AgAuSc2O4 (R-3m) by HSE -> computed band-gap energy 2.6 eV
ZrSiS4 (C2/m) by HSE -> computed band-gap energy 2.0 eV
AlGaGdLuO6 (P-1) by HSE -> computed band-gap energy 6.7 eV
AtBa8Bi8Cl39 (P1) by HSEsol -> computed band-gap energy 3.2 eV
RhSbSe (P2_13) by HSE -> computed band-gap energy 1.2 eV
Ba2BiInS5 (Pnma) by r²SCAN+rVV10 -> computed band-gap energy 2.5 eV; vs observed: Ba2BiInS5 (Cmc21): band gap 1.55 eV
Cu2HgS2Se2Sn (C2) by HSE -> computed band-gap energy 0.5 eV
LiSc2Ti2N5 (C2) by HSE -> computed band-gap energy 1.3 eV